DFT results

Within r2SCAN+rVV10, the band of the bend of OH bonded to Si (mixed with the twist of CH2 bonded to C and N; the highest in wavenumber of 3 such; one mode per cell) at the reacting site after the step O-H* + SiMe3(NC4H8) → O-SiMe2(NC4H8)* + CH4 on amorphous SiO2 with 4.1 OH per nm² (1.5 nm² cell) (remark: one small patch, and a learned potential made the glass; the product may have lower forms) is found to have a weight of the assigned motion in the band of 62 %.
The band of the skeletal bend at N bonded to two C and two Ga (mixed with the Ga-N stretch of N bonded to two C and two Ga; skeletal bend at Ga bonded to N and three O; one mode per cell) at the reacting site after the step SiMe3(NMe2) → SiMe3* + NMe2* on bare (010)-oriented β-Ga2O3 surface (1.4 nm² cell) was studied in r2SCAN+rVV10 (remark: the product may have lower forms), where its weight of the assigned motion in the band equals 31 %.